Within r2SCAN, a (1 0 0)-oriented surface of bismuth aluminum oxide BiAlO3 (space group Pnma, #62) (10.8 Å slab) is found to have a surface energy of 1.15 J/m². Within r2SCAN, a (1 0 0)-oriented surface of silver copper thallium chloride AgCuTl2Cl6 (space group I4/mmm, #139) (13.7 Å slab) is found to have a surface energy of 0.24 J/m². Within r²SCAN+SOC, La4PoTe3 (space group Pm-3m, #221) is found to have a density of states within about 0.4 eV of the Fermi level of 0.703 states/eV per atom. Within PBEsol, the barium aluminum gallium selenide Ba2AlGa3Se8 (space group Pm, #6) is found to have a formation energy of -1.13 eV per atom.